Calculated properties

a-InGaZnO₄ (cooling rate 270 K/ps), O atom (bonded to 2 In, 1 Ga and 1 Zn; 3.34 Å from the defect) at an O vacancy (charge 0; the missing O was bonded to 3 In and 1 Ga; nearest metals In at 1.5 Å, In at 2.1 Å, In at 2.4 Å, Ga at 2.8 Å and In at 3.7 Å) by LAK on r2SCAN geometries (remark: such values missed their lab check; a learned potential made the glass) -> ¹⁷O quadrupole coupling constant (C_Q) 3.17 MHz